First-principles data

bare NiAl(110), ordered monolayer of the phosphonic acid C12H27O3P (R-PO(OH)2 → RPO3* + H2, R = dodecyl), 3.46 molecules per nm², 2 per cell | r2SCAN+rVV10 on rev-vdW-DF2 geometries (remark: not checked against measurements; the molecules pull a cation off the surface, and may etch it) | ΔE_rxn per molecule (vs uncoated surface + gas, negative if favourable): -3.90 eV
clean RuAl(110) surface, ordered monolayer of the phosphonic acid C8H19O3P (R-PO(OH)2 → RPO3H* + ½ H2, R = octyl), molecules packed at 3.99 per nm², 1 to a cell | r2SCAN+rVV10 on rev-vdW-DF2 geometries (remark: not checked against measurements; r2SCAN+rVV10's magnetism here may be an artefact) | ΔE_rxn per molecule (vs uncoated surface + gas, negative if favourable): -2.65 eV | bare-substrate work function: 4.80 eV
bare tetragonal SrTiO3(001), TiO2-ended, ordered monolayer of the sulfonic acid C4H10O3S (R-SO3H → RSO3* + H*, R = butyl, H* on a surface anion), molecules packed at 3.3 per nm², 1 to a cell | BEEF-vdW on rev-vdW-DF2 geometries (remark: not checked against measurements) | ΔE_rxn per molecule (vs uncoated surface + gas, negative if favourable): -2.59 eV
pristine (110) surface of rutile GeO2, ordered monolayer of the thiol C8H18S (R-SH → RS* + H*, R = octyl, H* on a surface anion), molecules packed at 3.74 per nm², 2 to a cell | optB88-vdW on rev-vdW-DF2 geometries (remark: not checked against measurements; sensitive to the slab's thickness) | ΔE_rxn per molecule (vs uncoated surface + gas, negative if favourable): -2.12 eV
bare rutile TiO2(110), ordered monolayer of the sulfonic acid C8H18O3S (R-SO3H → RSO3* + H*, R = octyl, H* on a surface anion), 3.49 molecules per nm², 2 per cell | rev-vdW-DF2 (remark: not checked against measurements; sensitive to the slab's thickness) | ΔE_rxn per molecule (vs uncoated surface + gas, negative if favourable): -2.47 eV | areal reaction energy ΔE/A (uncoated surface and gas as reference, ΔE < 0 favorable): -8.6 eV/nm²
bare ZrN(100), ordered monolayer of the carboxylic acid C11H5F17O2 (R-COOH → RCOO* + ½ H2, R = 1H,1H,2H,2H-perfluorodecyl), 3.82 molecules per nm², 2 per cell | BEEF-vdW on rev-vdW-DF2 geometries (remark: not checked against measurements) | ΔE_rxn per molecule (vs uncoated surface + gas, negative if favourable): -3.57 eV | bare-substrate work function: 2.70 eV
pristine (111) facet of Ni, ordered monolayer of the carboxylic acid C12H24O2 (R-COOH → RCOO* + ½ H2, R = undecyl), molecules packed at 4.81 per nm², 1 to a cell | r2SCAN+rVV10 on rev-vdW-DF2 geometries (remark: not checked against measurements) | ΔE_rxn per molecule (vs uncoated surface + gas, negative if favourable): -2.05 eV | bare-substrate work function: 5.02 eV
pristine (0001) facet of Co, ordered monolayer of the carboxylic acid C8H8O2 (R-COOH → RCOO* + ½ H2, R = benzyl), molecules packed at 3.17 per nm², 1 to a cell | r2SCAN+rVV10 on rev-vdW-DF2 geometries (remark: not checked against measurements) | ΔE_rxn per molecule (vs uncoated surface + gas, negative if favourable): -1.55 eV | bare-substrate work function: 5.14 eV
bare WC(0001), ending in W, ordered monolayer of the thiol C8H18S (R-SH → RS* + ½ H2, R = octyl), molecules packed at 5.47 per nm², 2 to a cell | rev-vdW-DF2 (remark: not checked against measurements) | ΔE_rxn per molecule (vs uncoated surface + gas, negative if favourable): -2.78 eV | areal reaction energy ΔE/A (uncoated surface and gas as reference, ΔE < 0 favorable): -15.2 eV/nm² | bare-substrate work function: 5.11 eV
bare Au(111), ordered monolayer of the sulfonic acid C6H6O3S (R-SO3H → RSO3* + ½ H2, R = phenyl), 3.92 molecules per nm², 2 per cell | optB88-vdW on rev-vdW-DF2 geometries (remark: not checked against measurements; without the herringbone reconstruction) | ΔE_rxn per molecule (vs uncoated surface + gas, negative if favourable): -0.61 eV
bare Ta(110), ordered monolayer of the amine C4H11N (R-NH2 → RNH2*, R = butyl), 4.35 molecules per nm², 1 per cell | BEEF-vdW on rev-vdW-DF2 geometries (remark: not checked against measurements) | ΔE_rxn per molecule (vs uncoated surface + gas, negative if favourable): -0.98 eV | bare-substrate work function: 5.01 eV
bare Cu(111), ordered monolayer of the carboxylic acid C8H8O2 (R-COOH → RCOO* + ½ H2, R = benzyl), 4.55 molecules per nm², 2 per cell | rev-vdW-DF2 (remark: not checked against measurements) | ΔE_rxn per molecule (vs uncoated surface + gas, negative if favourable): -1.02 eV | areal reaction energy ΔE/A (uncoated surface and gas as reference, ΔE < 0 favorable): -4.6 eV/nm² | bare-substrate work function: 5.07 eV